Simulation summary

crystal & case & functional & remark & result \\
\hline
oxidative addition RuH$_2$(PF$_3$)$_3$(g) + H$_2$(g) → RuH$_4$(PF$_3$)$_3$(g) & - & r²SCAN-D4//ωB97X-D3(BJ) & the same calculation in ωB97M-V missed its lab check on activation energies & 298 K enthalpy of the transition structure for elementary step 2 of 2 on the singlet PES relative to infinitely separated reactants -70.8 kJ/mol \\
gas-phase oxidative addition RhCp + CH4 → RhH(CH3)Cp & - & PBE0-D3(BJ)//ωB97X-D3(BJ) & the same calculation in ωB97M-V missed its lab check on activation energies & 298 K enthalpy of the transition structure for elementary step 2 of 2 on the singlet PES relative to infinitely separated reactants 3.4 kJ/mol \\
gas-phase silylation Rh(C2H4)2(acac) + Si2H6 → Rh(C2H4)2(SiH3) + SiH3OC(CH3)(CHC(CH3)(O)) & acac: acetylacetonate & r²SCAN-D4//ωB97X-D3(BJ) & not checked against measurements; a far lower saddle may exist & 298 K enthalpy of the transition structure for elementary step 1 of 2 on the singlet PES relative to infinitely separated reactants 48.3 kJ/mol \\
the gas-phase ligand exchange Ir(acac)(CO)2 + Si2H6 → IrH(CO)2 + CH3C(O)CHC(CH3)OSiH2SiH3 & acac: acetylacetonate & ωB97M-V//ωB97X-D3(BJ) & not checked against measurements & 298 K enthalpy of the transition structure for elementary step 1 of 2 on the singlet PES relative to infinitely separated reactants 63.8 kJ/mol \\
the gas-phase ligand exchange SiF4 + AlH(CH3)2 → SiHF3 + Al(CH3)2F & - & PW6B95-D3(BJ)//ωB97X-D3(BJ) & not checked against measurements & 298 K enthalpy of the transition structure for elementary step 2 of 2 on the singlet PES relative to infinitely separated reactants -27.9 kJ/mol \\
exchange reaction BBr3(g) + AlCl3(g) → BBr2Cl(g) + AlBrCl2(g) & - & r²SCAN-D4//ωB97X-D3(BJ) & not checked against measurements & 298 K enthalpy of the transition structure for elementary step 2 of 2 on the singlet PES relative to infinitely separated reactants -29.1 kJ/mol \\
gas-phase ligand exchange Pt(MeCp)(CH3)3 + AlCl3 → Pt(CH3)3Cl + Al(MeCp)Cl2 & - & PW6B95-D3(BJ)//ωB97X-D3(BJ) & not checked against measurements & 298 K enthalpy of the transition structure for elementary step 1 of 2 on the singlet PES relative to infinitely separated reactants -33.3 kJ/mol \\
the gas-phase ligand exchange RuCp2 + AlH3 → RuHCp + AlH2Cp & - & PBE0-D3(BJ)//ωB97X-D3(BJ) & not checked against measurements; one step's saddle wasn't found in DFT & 298 K enthalpy of the transition structure for elementary step 1 of 2 on the singlet PES relative to infinitely separated reactants 62.5 kJ/mol \\
oxidative addition reaction IrCl3 + SiH4 → IrH(SiH3)Cl3 in the gas phase & - & PBE0-D3(BJ)//ωB97X-D3(BJ) & the same calculation in ωB97M-V missed its lab check on activation energies; spin-contaminated; a lower saddle may exist; strong spin-orbit coupling is left out & 298 K enthalpy of the transition structure for elementary step 2 of 2 on the singlet PES relative to infinitely separated reactants -95.6 kJ/mol \\
the gas-phase reaction HfCpCl3 + SiH3OSiOSiH3 → Hf(SiCl(OSiH3)2)CpCl2 & second reactant: a molecular model of a twofold Si, which is a silylene; surface modeled: silica & ωB97M-V//ωB97X-D3(BJ) & not checked against measurements; another of the model's groups binds in the highest saddle, which may lie too low & 298 K enthalpy of the transition structure for elementary step 1 of 2 on the singlet PES relative to infinitely separated reactants -41.3 kJ/mol \\
gas-phase silylation Rh(C2H4)2(acac) + SiH4 → Rh(C2H4)2(SiH3) + Hacac & Hacac: acetylacetone (enol), acac: acetylacetonate & ωB97M-V//ωB97X-D3(BJ) & not checked against measurements & 298 K enthalpy of the transition structure for elementary step 1 of 2 on the singlet PES relative to infinitely separated reactants 24.1 kJ/mol \\
exchange reaction RhCl(PF3)2(g) + SiH2Cl2(g) → RhH(PF3)2(g) + SiHCl3(g) & - & PBE0-D3(BJ)//ωB97X-D3(BJ) & not checked against measurements & 298 K enthalpy of the transition structure for elementary step 2 of 2 on the singlet PES relative to infinitely separated reactants -59.2 kJ/mol \\
gas-phase reaction between MoO$_2$Cl$_2$ and NH$_3$ yielding the addition product Mo(NH$_2$O)(OH)Cl$_2$ & - & PW6B95-D3(BJ)//ωB97X-D3(BJ) & not checked against measurements; spin-contaminated; part of the path wasn't followed, so the barrier may be higher & 298 K enthalpy of the transition structure for elementary step 1 of 2 on the singlet PES relative to infinitely separated reactants 241.4 kJ/mol \\
vapor-phase ligand metathesis of MoF$_6$ with AlH(CH$_3$)$_2$ giving MoHF$_5$ and Al(CH$_3$)$_2$F & - & CCSD(T)//ωB97X-D3(BJ) & not checked against measurements; its basis overbinds saddles with such heavy atoms, so the barrier is probably too low & 298 K enthalpy of the transition structure for elementary step 1 of 2 on the singlet PES relative to infinitely separated reactants -5.8 kJ/mol \\
reaction RhCl(PF3)2(g) + Si2H6(g) → Rh(SiH3)(PF3)2(g) + SiH3Cl(g) & - & PBE0-D3(BJ)//ωB97X-D3(BJ) & not checked against measurements; a far lower saddle may exist & 298 K enthalpy of the transition structure for elementary step 2 of 2 on the singlet PES relative to infinitely separated reactants -91.6 kJ/mol \\
gas-phase reaction RuCp2 + SiF(OSiH3)3 → RuCpF + Si(OSiH3)3(cyclo[CHCHCHCHCH]) & second reactant: a molecular model of a fluoride; surface modeled: silica & PBE0-D3(BJ)//ωB97X-D3(BJ) & not checked against measurements & 298 K enthalpy of the transition structure for elementary step 2 of 2 on the singlet PES relative to infinitely separated reactants 228.9 kJ/mol \\